DFT results

## CaGa2As2 in P63/mmc, Sn on As's site, in the growth that favours it most
r2SCAN with HSE06 band edges results
defect formation energy of the 0 charge state for EF at the valence band edge: 0.56 eV
defect formation energy of the -1 charge state for EF at the valence band edge: 0.57 eV

## Cu2Al2Te3S in C2, no. 5, Cu-site vacancy (V_Cu), Δμ at the growth limit of lowest defect ΔHf
r2SCAN+rVV10 with HSE06 band edges results
defect formation energy of the 0 charge state for EF at the valence band edge: 0.86 eV
defect formation energy of the -1 charge state for EF at the valence band edge: 0.92 eV